compound; space group; case; functional; remark; result
TiGaB; No. 187; +0.5% biaxial strain in the (0001) plane; PBEsol; -; calculated band gap 0.00 eV
GaAsO4; No. 141; -; PBEsol; -; static permittivity 54.7
Hf2AlN; R-3m; -; HSE06; without LO-TO splitting; top optical phonon 546 cm-1
Cu2B2SSe3; No. 5; -; PET-MAD-S 1.6 (machine-learned potential); -; bulk modulus 95 GPa